Simulation summary

[HSE06 hybrid DFT] diamond cubic silicon [Fd-3m], S-O pair (S_{Si}–O_{i}), in its lowest form at each charge: ΔE^f (q = +1, EF = Ev, hydrostatic, ΔV/V0 = -1.5%) = 120 meV, ΔE^f (q = +1, EF = Ev, hydrostatic, ΔV/V0 = +1.5%) = -122 meV, change in defect formation energy at +2% biaxial strain in the (001) plane, most favorable orientation, charge state +1, Fermi level at the VBM = -88 meV, strain-induced shift in formation energy for the lowest-energy defect orientation, uniaxial stress along [110], -1% strain, q = +1, EF = E_VBM = 33 meV, strain-induced shift in formation energy for the lowest-energy defect orientation, uniaxial stress along [110], +1% strain, q = +1, EF = E_VBM = -112 meV